Simulation summary

Q: What does r2SCAN give for interstitial O in a stack with an a-HfO2 dielectric, TiN(001) top and bottom electrodes and 5.2 extra O per nm² (site 4.3 Å from the electrode's outer plane (interface 1, in a-HfO2), 8.6×10¹³ /cm²) (remark: one site in one model; includes a wider rearrangement of the stack; another form of the defect shifts it differently; only its sign was checked against measurements)?
A: The shift of the metal/oxide barrier for electrons (positive toward higher effective work function) is 0.49 eV.

Task: estimate the PBEsol result for interstitial O in a stack of monoclinic ZrO2(010) between TiN(001) electrodes with 5.5 more O per nm² (2.4 Å inside the electrode from interface 1, 9.2×10¹³ per cm²) (remark: one site in one model; the defect moves or rebonds away from this site; only its sign was checked against measurements).
Answer: shift of the metal/oxide barrier for electrons (positive toward higher effective work function) -0.03 eV

Q: What does PBEsol give for H_O in the Ti3AlC(001)/a-HfO2/Ti3AlC(001) stack (1.8 Å from the outermost atomic plane of the electrode at interface 1, coordinated by 1 Al and 2 Hf, 7.2×10¹³ cm⁻²) (remark: one site in one model; the oxide holds a little charge at the Fermi level; only its sign was checked against measurements)?
A: The shift of the metal/oxide barrier for electrons (positive toward higher effective work function) is -0.03 eV.

Task: estimate the r2SCAN result for interstitial O in a stack of orthorhombic Hf0.5Zr0.5O2 between TiN(111) electrodes (1.4 angstrom from the electrode's outer atomic plane at interface no. 1, 6.3×10¹³ per square centimetre) (remark: one site in one model; the oxide holds a little charge at the Fermi level; only its sign was checked against measurements).
Answer: shift of the metal/oxide barrier for electrons (positive toward higher effective work function) -0.02 eV

Task: estimate the PBEsol result for Si on Mo's site in a stack of amorphous Al2O3 between Mo(110) electrodes (at interface 1 in the electrode's terminating plane, bound to 3 Al + 10 Mo, defect density 8.9×10¹³ per cm²) (remark: one site in one model; includes a wider rearrangement of the stack; only its sign was checked against measurements).
Answer: shift of the metal/oxide barrier for electrons (positive toward higher effective work function) -0.38 eV